orthorhombic H6PrY2 (Immm, No. 71)
functional: r2SCANh
density ρ: 4.78 g cm⁻³
energy above the lowest-energy combination of other phases: 10 meV per atom

tetragonal GeMn4Se2 (I4/mmm, No. 139)
functional: r2SCAN
V/N: 21.7 Å^3/atom

trigonal HfInPo (P-3m1, No. 164)
functional: r2SCAN+rVV10
density ρ: 9.39 g cm⁻³
energy above the lowest-energy combination of other phases: 219 meV per atom
atomization energy per atom: 4.16 eV atom⁻¹
D(EF): 0.55 per eV per atom

orthorhombic BaHf2N4Sr (Pbca, No. 61)
functional: r2SCAN
V/N: 18.5 Å^3/atom

triclinic Mo2O5Zr (P1, No. 1)
functional: r2SCAN
calculated E_gap: 0.24 eV

orthorhombic dimolybdenum pentoxide (Pnna, No. 52)
functional: r2SCAN+U
calculated lowest direct bandgap: 1.00 eV

rhombohedral NNi9 (R3, No. 146)
functional: r2SCAN
remark: the magnetic order is undecided
magnetization M: 0.33 μ_B/atom

Sc3Co2Pd4Sn3 (I4/mmm)
functional: LDA
density ρ: 9.12 g cm⁻³
energy above the lowest-energy combination of other phases: 11 meV per atom
D(EF): 0.44 per eV per atom

NaCl-type baria
functional: diffusion Monte Carlo on cohesion (with LDA's fixed nodes, against r2SCAN)
change in cohesive energy on going from DFT to diffusion QMC: -0.16 eV atom⁻¹

orthorhombic BW6 (Cmcm, No. 63)
functional: r2SCAN
density ρ: 18.43 g cm⁻³
energy above the lowest-energy combination of other phases: 13 meV per atom
atomization energy per atom: 7.81 eV atom⁻¹
D(EF): 0.41 per eV per atom

trigonal Al2Mg2Se5 (P-3m1, No. 164)
functional: r2SCAN+rVV10
magnetization M: 0.00 μ_B/atom

GeSb (P-3m1)
functional: r2SCAN+rVV10
V/N: 27.7 Å^3/atom

Pt2In3Al (Ibam), (201) surface
functional: r2SCAN
surface energy γ: 1.03 J m-2

cubic rubidium auride (P-43n, No. 218)
functional: r2SCAN
density ρ: 6.45 g cm⁻³
energy above the lowest-energy combination of other phases: 13 meV per atom
atomization energy per atom: 2.39 eV atom⁻¹
experimental value: RbAu (CsCl type, Pm-3m): density = 6.78 g/cm³

hexagonal Hf2Mn5Mo3Zr2 (P-6m2, No. 187)
functional: r2SCAN
magnetization M: 0.00 μ_B/atom

orthorhombic CrCuF8 (Cmcm, No. 63)
functional: r2SCAN+U+rVV10
bulk modulus B0: 19 GPa